Calculated properties

r2SCAN+rVV10 predicts that a C atom (bonded to 3 H and C; one of 10 alike) of intact adsorbed bis(N,N'-diisopropylacetamidinato)magnesium on silanol-terminated SiO2 (α-cristobalite, (101) face) with 4.9 single ≡Si–OH sites per nm² (θ = 0.61 nm⁻²) (remark: at best metastable, as a reacted form is lower) has a d_C-H of 1.09 Å, a d_C-C of 1.52 Å and a height above the topmost non-hydrogen atom of the adsorbate-free surface of 3.9 Å.